First-principles data

Crystal & Space group & Functional & Result \\
\hline
GdOF & P4/nmm & r2SCAN meta-GGA & volume 12 Å^3/atom \\
SrAu₂MgGe & Imm2 & DFT (PBEsol) & calculated band gap 0.0 eV \\
Lu₂InGaN₄ & Amm2 & r2SCAN meta-GGA & min. optical phonon freq. at Γ (imag. as negative) 71.58 cm⁻¹ \\
AgBS₂ & C2/m & HSE06 hybrid DFT & D(E) averaged from about 0.2 eV below to about 0.2 eV above EF 0.235 states/eV per atom \\
CsRb₂Au₃Br₆ & C2/m & B1WC & calculated direct gap Eg,dir 4.578 eV \\
Zr₂GeTiO₈ & I4̄ & N12 & volume 10 Å^3/atom \\
Rh₃P₃I₅F & P31m & PET-MAD-S 1.6+D3(BJ) (machine-learned potential) & volume 24 Å^3/atom \\
Ni₂Au & Fd3̄m & DFT (PBEsol) & calculated band gap 0.0 eV \\